DFT results

| Crystal | Space group | System | Functional | Electron affinity [eV] | expt. |
|---|---|---|---|---|---|
| orthorhombic-I ZrO2(112) slab | - | O-terminated, with 2 O beneath, from the bulk band edges | r2SCAN | 2.96 | ZrO2 (phase not stated): electron affinity = 2.5 eV |
| PbS3 | P21/m | (001) surface, ending in Pb over S, from the bulk band edges | r²SCAN+rVV10 | 4.01 | - |
| AgLaBaS3(130) slab | Cmcm, No. 63 | Ag-terminated, with BaS beneath, from the bulk band edges | r²SCAN+rVV10 | 2.45 | - |
| PdSeO4(110) slab | C2/c, No. 15 | terminated by a half-occupied layer of Pd, with 2 O beneath, from the bulk band edges | HSE06 | 4.66 | - |
| Ga3InSb4(210) slab | P-43m, No. 215 | terminated by a half-occupied layer of InGa, with Sb beneath, from the bulk band edges | HSE06 | 4.16 | - |
| double perovskite ReLa2LiO6(001) slab | - | terminated by 2 O, with LiRe beneath, from the bulk band edges | r2SCAN | 4.95 | - |
| BiOSe | I4/mmm | (112) surface, ending in Bi over Se, from the bulk band edges | r2SCAN | 4.00 | - |
| BaS3(100) slab | P-42_1m, No. 113 | S-terminated, with BaS beneath, from the bulk band edges | HSE06 | 3.49 | - |